DFT results

crystal  space group  functional  result
Ca3Rh2Pt2Ge4  Immm  r2SCAN  electrons per atom (filled shells, Rh 4d) 8.5; band centre from the Fermi level (filled shells, Rh 4d) -2.85 eV; electrons per atom (filled shells, Pt 5d) 9.2; band centre from the Fermi level (filled shells, Pt 5d) -3.43 eV; electrons per atom (filled shells, Ge 4s) 1.5; band centre from the Fermi level (filled shells, Ge 4s) -9.08 eV
LiMnO2  Pmmn  r2SCAN+U  electrons per atom (filled shells, Mn 3d) 5.0; band centre from the valence band top (filled shells, Mn 3d) -3.69 eV; electrons per atom (filled shells, O 2p) 5.2; band centre from the valence band top (filled shells, O 2p) -3.52 eV
praseodymium diarsenide (PrAs2)  P21/c  r2SCAN  electrons per atom (filled shells, Pr 5d) 2.1; electrons per atom (filled shells, As 4s) 1.6; band centre from the valence band top (filled shells, As 4s) -10.67 eV; electrons per atom (filled shells, As 4p) 3.5; band centre from the valence band top (filled shells, As 4p) -2.80 eV
cadmium indium selenide (CdIn2Se4)  I-42m  r2SCAN+rVV10  electrons per atom (filled shells, Cd 4d) 10; band centre from the valence band top (filled shells, Cd 4d) -7.81 eV; electrons per atom (filled shells, In 5s) 1.0; band centre from the valence band top (filled shells, In 5s) -5.77 eV; electrons per atom (filled shells, In 5p) 1.6; electrons per atom (filled shells, Se 4p) 4.7
C15 ytterbium dialuminide  -  r2SCAN  electrons per atom (filled shells, Yb 5d) 2.0; band centre from the Fermi level (filled shells, Yb 5d) -2.69 eV; electrons per atom (filled shells, Yb 4f) 13.7; band centre from the Fermi level (filled shells, Yb 4f) -0.36 eV; electrons per atom (filled shells, Al 3p) 2.1; band centre from the Fermi level (filled shells, Al 3p) -3.09 eV
La4TiO4Se4  C2/m  r2SCAN  electrons per atom (filled shells, La 5d) 1.4; band centre from the valence band top (filled shells, La 5d) -2.98 eV; electrons per atom (filled shells, La 4f) 0.2; band centre from the valence band top (filled shells, La 4f) -2.08 eV; electrons per atom (filled shells, Ti 3d) 2.3; band centre from the valence band top (filled shells, Ti 3d) -3.17 eV
CaMg2Zn2Sn2  R-3m  r2SCAN  electrons per atom (filled shells, Zn 3d) 10; band centre from the Fermi level (filled shells, Zn 3d) -8.01 eV; electrons per atom (filled shells, Sn 5s) 1.7; band centre from the Fermi level (filled shells, Sn 5s) -7.73 eV; electrons per atom (filled shells, Sn 5p) 4.1; band centre from the Fermi level (filled shells, Sn 5p) -2.71 eV
LiTbSe2  R-3m  r2SCAN  electrons per atom (filled shells, Tb 5d) 1.8; electrons per atom (filled shells, Se 4p) 4.9; band centre from the valence band top (filled shells, Se 4p) -1.87 eV
MnRhAu2  P4/mmm  r2SCAN  electrons per atom (filled shells, Mn 3d) 5.4; band centre from the Fermi level (filled shells, Mn 3d) -3.08 eV; electrons per atom (filled shells, Rh 4d) 8.6; band centre from the Fermi level (filled shells, Rh 4d) -1.76 eV; electrons per atom (filled shells, Au 5d) 9.7; band centre from the Fermi level (filled shells, Au 5d) -4.70 eV
wolframite indium niobate  -  r2SCAN  electrons per atom (filled shells, In 5s) 0.5; band centre from the valence band top (filled shells, In 5s) -4.90 eV; electrons per atom (filled shells, In 5p) 0.7; band centre from the valence band top (filled shells, In 5p) -3.30 eV; electrons per atom (filled shells, Nb 4d) 2.5; band centre from the valence band top (filled shells, Nb 4d) -3.33 eV
Y8Sn5Bi  I-4  r2SCAN  electrons per atom (filled shells, Bi 6s) 1.6; band centre from the Fermi level (filled shells, Bi 6s) -11.50 eV; electrons per atom (filled shells, Bi 6p) 3.8; band centre from the Fermi level (filled shells, Bi 6p) -3.02 eV
BaTi8O16  I-4  r2SCAN+U  electrons per atom (filled shells, Ba 5p) 5.9; band centre from the valence band top (filled shells, Ba 5p) -13.53 eV; electrons per atom (filled shells, Ti 3d) 1.9; band centre from the valence band top (filled shells, Ti 3d) -5.54 eV; electrons per atom (filled shells, O 2p) 4.9; band centre from the valence band top (filled shells, O 2p) -5.05 eV
ZrNiZn2  F-43m  r2SCAN  electrons per atom (filled shells, Zr 4d) 3.9; band centre from the Fermi level (filled shells, Zr 4d) -2.12 eV; electrons per atom (filled shells, Ni 3d) 8.9; band centre from the Fermi level (filled shells, Ni 3d) -1.68 eV; electrons per atom (filled shells, Zn 3d) 9.9; band centre from the Fermi level (filled shells, Zn 3d) -7.34 eV
Zr2VNi4As4  Pm  r2SCAN  electrons per atom (filled shells, As 4s) 1.6; band centre from the Fermi level (filled shells, As 4s) -12.19 eV; electrons per atom (filled shells, As 4p) 3.8; band centre from the Fermi level (filled shells, As 4p) -4.42 eV
La5HgTe4  I4/m  r2SCAN+rVV10  electrons per atom (filled shells, Te 5s) 1.6; band centre from the Fermi level (filled shells, Te 5s) -12.06 eV; electrons per atom (filled shells, Te 5p) 4.4; band centre from the Fermi level (filled shells, Te 5p) -3.80 eV
sodium triphosphate (Na5P3O10)  C2/c  r2SCAN  electrons per atom (filled shells, P 3p) 1.1; band centre from the valence band top (filled shells, P 3p) -4.91 eV; electrons per atom (filled shells, O 2p) 5.1; band centre from the valence band top (filled shells, O 2p) -2.55 eV